DFT results

| Crystal | System | Method | Remark | O 1s BE shift (initial state only) vs. mean O BE of the defect-free film [eV] | Initial-state O 1s core-level binding energy shift relative to the same atom in the defect-free structure [eV] |
|---|---|---|---|---|---|
| amorphous Ga-Zn-O with Ga:Zn = 2:1 | O atom (bonded to 3 Ga; to 2 Ga without the defect; 2.96 Å from the defect) at an O vacancy holding two H (charge +2; as one H on metal and a hydroxyl; the missing O was bonded to 2 Ga and 1 Zn; nearest metals Zn at 1.7 Å, Ga at 1.8 Å, Ga at 3.1 Å, Ga at 3.3 Å and Ga at 3.3 Å) | r²SCAN | not checked against measurements; a learned potential made the glass; includes a lasting rearrangement of the glass; without the cell's charged background, about 0.2 eV higher per unit of positive charge; with the core hole its sign may differ | 0.14 | 0.61 |